Calculations on the (0001) surface of Ti6Ta2Mo in P-3 (11.2 Å film) with HISS yield a work function of 3.44 eV.
With HISS+SOC, we obtain for a slab model of the (110) surface of AsCa2PSn2 (around 12 Å in thickness) a work function of 4.08 eV.
Calculations on the hexagonal InPtU (10-10) surface in P-62m (18.9 Å slab) with GGA-PBEsol yield a work function of 3.35 eV.
With HSE, we obtain for the orthorhombic Ni5PPt6 (010) surface in Immm (10.4 Å slab) a work function of 5.14 eV.
With r²SCAN, we obtain for the orthorhombic Ag2Au (100) surface in Immm (10.0 Å slab) (remark: doubtful) a work function of 4.42 eV.
With r2SCAN+rVV10, we obtain for the (110) surface of VMnRuCo in F-43m (8.2 Å film) (remark: doubtful) a work function of 4.81 eV.
Calculations on the (110) surface of Ni2AgSi in P4/mmm (5.8 Å film) with r²SCAN yield a work function of 4.49 eV.
Calculations on the tetragonal IrTa8 (110) surface in I4/mmm (13.7 Å slab) with r²SCAN yield a work function of 4.84 eV.
Calculations on the tetragonal AlNbNi2 (110) surface in P4/mmm (17.6 Å slab) with r2SCAN+rVV10 yield a work function of 4.49 eV.
With r2SCAN+SOC, we obtain for the (110) surface of TiW3 in Fm-3m (11.1 Å film) a work function of 4.79 eV.
Calculations on the rhombohedral Ir2RhSc4 (0001) surface in R-3m (21.9 Å slab) with HSE yield a work function of 2.87 eV.
With GGA-PBEsol, we obtain for the hexagonal Rh3Ta (0001) surface in P63/mmc (13.3 Å slab) a work function of 5.08 eV.
Calculations on the tetragonal Ca2Pd2Sr (100) surface in P4/mbm (7.9 Å slab) with r2SCAN+SOC yield a work function of 2.43 eV.
With GGA-PBEsol, we obtain for the orthorhombic BaIn5Ir2 (010) surface in Immm (11.8 Å slab) a work function of 3.68 eV.
Calculations on the (110) surface of Sc2IrAg in Fm-3m (6.9 Å film) with HSE yield a work function of 3.79 eV.
Calculations on the tetragonal PScTi (101) surface in P4/nmm (13.1 Å slab) with rev-vdW-DF2 yield a work function of 3.32 eV.
Calculations on the orthorhombic B4ReU (010) surface in Cmmm (4.6 Å slab) with HSE yield a work function of 3.24 eV.
With r²SCAN, we obtain for the (100) surface of PdGaAl in I4mm (6.7 Å film) a work function of 4.69 eV.
Calculations on the orthorhombic Cs2Ni3Te4 (110) surface in Fmmm (8.5 Å slab) with r²SCAN yield a work function of 3.54 eV.
Calculations on a freestanding sheet of rhombohedral AsSe3Sn in R3m (2-layer) with r2SCAN+D3(BJ) yield a work function of 5.12 eV.
With vdW-DF-cx, we obtain for the monoclinic AgCoY4 (100) surface in C2/c (12.2 Å slab) a work function of 2.93 eV.
Calculations on the orthorhombic MgO4Os (010) surface in Cmmm (9.7 Å slab) with r2SCAN+D3(BJ) yield a work function of 5.87 eV.
Calculations on the tetragonal Cr8Mo (101) surface in I4/mmm (5.4 Å slab) with HSE yield a work function of 4.12 eV.
Calculations on the monoclinic Ca3Pd4Sn2 (010) surface in C2/m (6.8 Å slab) with HSE yield a work function of 3.53 eV.